Computed values

Task: estimate the r2SCAN with HSE06 band edges result for the Vac_O defect in LiNbO3-type MgTiO3 (remark: further charges may be stable).
Answer: transition level above valence band (+2/+1) 3.64 eV, transition level below conduction band (+2/+1) 1.47 eV, transition level above valence band (+1/0) 4.14 eV and transition level below conduction band (+1/0) 0.97 eV

Task: estimate the HSE06 result for Se vacancy in Y3BiSe6 (space group P21/m) (site 2e at 0.38 0.25 0.53) (remark: further charges may be stable).
Answer: transition level above valence band (+2/0) 1.15 eV and transition level below conduction band (+2/0) 1.00 eV

Q: What does r2SCAN with HSE06 band edges give for the Va_Se defect in sulvanite-type Cu3VSe4 (remark: further charges may be stable)?
A: The transition level above valence band (+1/0) is 0.80 eV and the transition level below conduction band (+1/0) is 0.93 eV.

Q: What does r2SCAN with HSE06 band edges give for the Zr_Y defect in monoclinic YMo2SbO9 (space group C2/c, #15) (crystallographic site 4e, x/a = 0, y/b = 0.67, z/c = 0.25) (remark: further charges may be stable)?
A: The transition level above valence band (+1/0) is 3.00 eV and the transition level below conduction band (+1/0) is 1.23 eV.